crystal	space group	functional	result	measured
I4 O12 Pt1	P-1	r²SCAN+rVV10	effective mass of electrons in the layer plane 2.1 m_e; electron DOS effective mass 2.4 m_e; effective conduction band density of states (300 K) 9.2e+19 cm⁻³; energy separation to the next conduction band 0.51 eV; hole effective mass 6.3 m_e; hole effective mass parallel to the layers 6.5 m_e	-
C14H12CoF2O6	P21/c	r²SCAN+rVV10	effective mass of electrons in the layer plane 9.3 m_e; electron DOS effective mass 4.9 m_e; effective conduction band density of states (300 K) 2.8e+20 cm⁻³; E(next same-spin CB) − E(lowest CB) 0.00 eV; energy of the opposite-spin conduction band minimum above the CBM 0.71 eV; hole effective mass 13 m_e	-
SrZrBr6 (strontium zirconium bromide)	C2/m	r²SCAN+rVV10	effective mass of electrons in the layer plane 2.0 m_e; electron DOS effective mass 2.9 m_e; effective conduction band density of states (300 K) 1.2e+20 cm⁻³; energy separation to the next conduction band 0.07 eV; hole effective mass 3.9 m_e; hole effective mass parallel to the layers 4.4 m_e	-
LaPrI6 (lanthanum praseodymium iodide)	Amm2	r²SCAN+rVV10	effective mass of electrons in the layer plane 1.0 m_e; electron DOS effective mass 1.3 m_e; effective conduction band density of states (300 K) 3.7e+19 cm⁻³; energy separation to the next conduction band 0.23 eV; hole effective mass 0.74 m_e; hole effective mass parallel to the layers 0.57 m_e	-
Na3BiO(OH)4·2H2O	P-1	r²SCAN+rVV10	effective mass of electrons in the layer plane 1.7 m_e; electron DOS effective mass 2.9 m_e; effective conduction band density of states (300 K) 1.2e+20 cm⁻³; energy separation to the next conduction band 0.27 eV; hole effective mass 11 m_e; hole effective mass parallel to the layers 8.2 m_e	-
Tl2Co3F8 (thallium cobalt fluoride)	C2/m	r²SCAN+U+rVV10	effective mass of electrons in the layer plane 0.92 m_e; electron DOS effective mass 2.2 m_e; effective conduction band density of states (300 K) 8e+19 cm⁻³; E(next same-spin CB) − E(lowest CB) 0.03 eV; energy of the opposite-spin conduction band minimum above the CBM 0.15 eV; hole effective mass 3.6 m_e	-
Al1 H4 K1 O14 P4	P-1	r²SCAN+rVV10	effective mass of electrons in the layer plane 0.52 m_e; electron DOS effective mass 0.52 m_e; effective conduction band density of states (300 K) 9.5e+18 cm⁻³; energy separation to the next conduction band 1.89 eV; hole effective mass 4.3 m_e; hole effective mass parallel to the layers 5.1 m_e	-
vanadium oxymonochloride	Pmmn	r²SCAN+U+rVV10	effective mass of electrons in the layer plane 3.1 m_e; electron DOS effective mass 8.8 m_e; effective conduction band density of states (300 K) 6.6e+20 cm⁻³; E(next same-spin CB) − E(lowest CB) 0.02 eV; hole effective mass 7.2 m_e; hole effective mass parallel to the layers 5.5 m_e	-
VOF3	Pc	r²SCAN+rVV10	effective mass of electrons in the layer plane 3.9 m_e; electron DOS effective mass 13 m_e; effective conduction band density of states (300 K) 1.1e+21 cm⁻³; energy separation to the next conduction band 0.01 eV; hole effective mass 14 m_e; hole effective mass parallel to the layers 24 m_e	-
PbGeS3	P21/c	r²SCAN+rVV10	effective mass of electrons in the layer plane 0.71 m_e; electron DOS effective mass 1.1 m_e; effective conduction band density of states (300 K) 2.8e+19 cm⁻³; energy separation to the next conduction band 0.01 eV; hole effective mass 0.96 m_e; hole effective mass parallel to the layers 0.71 m_e	-
N1 Se1 Sn1	P21/c	r²SCAN+rVV10	effective mass of electrons in the layer plane 0.14 m_e; electron DOS effective mass 1.1 m_e; effective conduction band density of states (300 K) 2.8e+19 cm⁻³; energy separation to the next conduction band 0.38 eV; hole effective mass 0.19 m_e; hole effective mass parallel to the layers 0.13 m_e	-
MnTa2F12 (manganese tantalum fluoride)	P-1	r²SCAN+U+rVV10	effective mass of electrons in the layer plane 19 m_e; electron DOS effective mass 9.9 m_e; effective conduction band density of states (300 K) 7.8e+20 cm⁻³; E(next same-spin CB) − E(lowest CB) 0.01 eV; energy of the opposite-spin conduction band minimum above the CBM 0.04 eV; hole DOS mass m_dh 20 m_e	-
SbOF3	P-1	r²SCAN+rVV10	effective mass of electrons in the layer plane 0.62 m_e; electron DOS effective mass 0.71 m_e; effective conduction band density of states (300 K) 1.5e+19 cm⁻³; energy separation to the next conduction band 1.86 eV; hole effective mass 12 m_e; hole effective mass parallel to the layers 19 m_e	-
HfNI	Pmmn	r²SCAN+rVV10	effective mass of electrons in the layer plane 0.30 m_e; electron DOS effective mass 1.2 m_e; effective conduction band density of states (300 K) 3.4e+19 cm⁻³; energy separation to the next conduction band 1.53 eV; hole effective mass 0.42 m_e; hole effective mass parallel to the layers 0.31 m_e	-
VO3	C2/m	r²SCAN+rVV10	effective mass of electrons in the layer plane 3.1 m_e; electron DOS effective mass 6.9 m_e; effective conduction band density of states (300 K) 4.6e+20 cm⁻³; E(next same-spin CB) − E(lowest CB) 0.01 eV; hole DOS mass m_dh 33 m_e; effective density of states for holes at T = 300 K 4.7e+21 cm⁻³	-
Ge2 Pt1 S2 Te2	C2/m	r²SCAN+rVV10	effective mass of electrons in the layer plane 0.17 m_e; electron DOS effective mass 0.17 m_e; effective conduction band density of states (300 K) 1.8e+18 cm⁻³; energy separation to the next conduction band 1.32 eV; hole effective mass 0.51 m_e; hole effective mass parallel to the layers 0.67 m_e	-
alpha-SnS	Pnma	r²SCAN+rVV10	effective mass of electrons in the layer plane 0.20 m_e; electron DOS effective mass 0.31 m_e; effective conduction band density of states (300 K) 4.4e+18 cm⁻³; energy separation to the next conduction band 0.00 eV; hole effective mass 0.26 m_e; hole effective mass parallel to the layers 0.26 m_e	hole mass 0.95 m_e (orthorhombic, density-of-states)
claudetite (arsenious oxide)	-	r²SCAN+rVV10	effective mass of electrons in the layer plane 1.2 m_e; electron DOS effective mass 1.5 m_e; effective conduction band density of states (300 K) 4.7e+19 cm⁻³; energy separation to the next conduction band 0.14 eV; hole effective mass 3.1 m_e; hole effective mass parallel to the layers 2.8 m_e	-
CaAtCl	C2/m	r²SCAN+rVV10	effective mass of electrons in the layer plane 0.95 m_e; electron DOS effective mass 2.7 m_e; effective conduction band density of states (300 K) 1.1e+20 cm⁻³; energy separation to the next conduction band 0.01 eV; hole effective mass 1.0 m_e; hole effective mass parallel to the layers 0.70 m_e	-
PbAuF5 (lead gold fluoride)	C2/c	r²SCAN+rVV10	effective mass of electrons in the layer plane 1.6 m_e; electron DOS effective mass 2.1 m_e; effective conduction band density of states (300 K) 7.5e+19 cm⁻³; energy separation to the next conduction band 0.43 eV; hole effective mass 2.3 m_e; hole effective mass parallel to the layers 2.1 m_e	-
UB2O6	C2/c	r²SCAN+rVV10	effective mass of electrons in the layer plane 20 m_e; electron DOS effective mass 35 m_e; effective conduction band density of states (300 K) 5.2e+21 cm⁻³; energy separation to the next conduction band 0.00 eV; hole effective mass 5.9 m_e; hole effective mass parallel to the layers 6.0 m_e	-
S1 Se1 Sn3 Te1	P21/m	r²SCAN+rVV10	effective mass of electrons in the layer plane 0.19 m_e; electron DOS effective mass 0.30 m_e; effective conduction band density of states (300 K) 4e+18 cm⁻³; energy separation to the next conduction band 0.97 eV; hole effective mass 0.27 m_e; hole effective mass parallel to the layers 0.24 m_e	-
SrSb2F12	C2	r²SCAN+rVV10	effective mass of electrons in the layer plane 0.86 m_e; electron DOS effective mass 0.82 m_e; effective conduction band density of states (300 K) 1.8e+19 cm⁻³; energy separation to the next conduction band 0.75 eV; hole effective mass 21 m_e; hole effective mass parallel to the layers 15 m_e	-
AuSbSe	Pc	r²SCAN+rVV10	effective mass of electrons in the layer plane 0.39 m_e; electron DOS effective mass 0.93 m_e; effective conduction band density of states (300 K) 2.3e+19 cm⁻³; energy separation to the next conduction band 0.24 eV; hole effective mass 0.53 m_e; hole effective mass parallel to the layers 0.83 m_e	-
C11H10Cu2I2N2S	P-1	r²SCAN+rVV10	effective mass of electrons in the layer plane 1.6 m_e; electron DOS effective mass 5.4 m_e; effective conduction band density of states (300 K) 3.1e+20 cm⁻³; energy separation to the next conduction band 0.14 eV; hole effective mass 12 m_e; hole effective mass parallel to the layers 11 m_e	-
Br2 O1 Pu2 Se1	Pmc21	r²SCAN+rVV10	effective mass of electrons in the layer plane 12 m_e; electron DOS effective mass 11 m_e; effective conduction band density of states (300 K) 8.7e+20 cm⁻³; E(next same-spin CB) − E(lowest CB) 0.00 eV; energy of the opposite-spin conduction band minimum above the CBM 0.93 eV; hole effective mass 13 m_e	-
robinsonite (Pb4Sb6S13)	-	r²SCAN+rVV10	effective mass of electrons in the layer plane 0.32 m_e; electron DOS effective mass 0.60 m_e; effective conduction band density of states (300 K) 1.2e+19 cm⁻³; energy separation to the next conduction band 0.05 eV; hole effective mass 1.1 m_e; hole effective mass parallel to the layers 0.77 m_e	-
Cl1 H2 O2 Tm1	P21/m	r²SCAN+rVV10	effective mass of electrons in the layer plane 1.0 m_e; electron DOS effective mass 1.0 m_e; effective conduction band density of states (300 K) 2.7e+19 cm⁻³; energy separation to the next conduction band 0.72 eV; hole effective mass 1.5 m_e; hole effective mass parallel to the layers 1.2 m_e	-
MgPtCl6 (magnesium platinum chloride)	C2/m	r²SCAN+rVV10	effective mass of electrons in the layer plane 1.8 m_e; electron DOS effective mass 4.1 m_e; effective conduction band density of states (300 K) 2.1e+20 cm⁻³; energy separation to the next conduction band 0.10 eV; hole effective mass 1.8 m_e; hole effective mass parallel to the layers 1.2 m_e	-
KZrCl14 (potassium zirconium chloride)	P1	r²SCAN+rVV10	effective mass of electrons in the layer plane 28 m_e; electron DOS effective mass 9.6 m_e; effective conduction band density of states (300 K) 7.5e+20 cm⁻³; E(next same-spin CB) − E(lowest CB) 2.18 eV; energy of the opposite-spin conduction band minimum above the CBM 2.24 eV; hole effective mass 6.9 m_e	-
Br8 Fe7 O18 Sb10	P-1	r²SCAN+U+rVV10	effective mass of electrons in the layer plane 1.4 m_e; electron DOS effective mass 2.8 m_e; effective conduction band density of states (300 K) 1.2e+20 cm⁻³; E(next same-spin CB) − E(lowest CB) 0.41 eV; energy of the opposite-spin conduction band minimum above the CBM 0.01 eV; hole effective mass 24 m_e	-
BiCmI6	C2	r²SCAN+rVV10	effective mass of electrons in the layer plane 19 m_e; electron DOS effective mass 11 m_e; effective conduction band density of states (300 K) 9.3e+20 cm⁻³; E(next same-spin CB) − E(lowest CB) 0.01 eV; energy of the opposite-spin conduction band minimum above the CBM 0.30 eV; hole effective mass 1.7 m_e	-